DFT results

Formula & Space group & System & Method & Remark & Result \\
\hline
cubic BaNiSn & P2$_1$3 & (110) surface, 9.7 Å thick & PBEsol & - & surface energy σ 0.8 J/m² \\
rhombohedral Sc$_4$In$_3$N$_7$ & R3 & Lu incorporated on the Sc sublattice (Lu$_{\mathrm{Sc}}$) (site 1 of 2), 25% Lu-doped & rev-vdW-DF2 & - & calculated largest eigenvalue gap in the neighborhood of the Fermi level 1.794 eV; calculated energy gap between occupied and unoccupied states 1.794 eV \\
KSnBr3 & Cmcm & (100) surface, 4.3 Å film & r2SCAN & doubtful: it includes the strain energy of another functional's geometry & surface energy σ 0.1 J/m² \\
tetragonal NaAgIn$_2$Te$_4$ & I$\bar{4}$2m & (100) surface, 12.8 Å thick & r2SCAN & - & surface energy σ 0.5 J/m² \\
tetragonal ScRhCuSi$_2$ & I$\bar{4}$m2 & (100) surface, 3.8 Å thick & PET-OMAD-S (machine-learned potential) & - & surface energy σ 1.8 J/m² \\
triclinic ordered ZnS$_{0.125}$Se$_{0.875}$ & P1 & neutral interstitial Se (Se$_{\mathrm{i}}$), 32 atoms per supercell & r²SCAN+rVV10 & - & calculated largest eigenvalue gap in the neighborhood of the Fermi level 1.582 eV; calculated energy gap between occupied and unoccupied states 1.582 eV \\
RbCaSb & - & (100) film, about 11 Å thick & HSE06 & - & E$_{vac}$ − E$_{VBM}$ 3.6 eV \\
monoclinic ordered Ge$_{0.5}$Si$_{0.5}$O$_2$ & Pc & (010) surface, 14.2 Å thick & PBEsol & - & electron affinity 5.1 eV \\
lithium niobite (LiNbO$_2$) & - & As incorporated on the Li sublattice (As$_{\mathrm{Li}}$), 1/8 substitution & r2SCAN & - & cell spin magnetic moment 2 Bohr magnetons; largest atomic spin magnetic moment 0.790 Bohr magnetons \\
In2Ga4As3Sb3 & P31m & (10-10) surface, 12.7 Å film & HISS+SOC & - & electron affinity 3.8 eV \\
monoclinic Ni$_2$Cu$_4$Sn$_7$Sb & Pm & - & PBEsol & doubtful: the cell and its end members may not have kept one structure & ΔE$_{mix}$ vs. R$\bar{3}$m NiCu$_2$Sn$_4$ and R$\bar{3}$m NiCu$_2$Sb$_4$ 6.786 meV atom⁻¹ \\
tetragonal KReCl$_4$F$_2$ & I4/mmm & - & SevenNet-0 (machine-learned potential) & - & enthalpy of formation -1.5 eV atom⁻¹ \\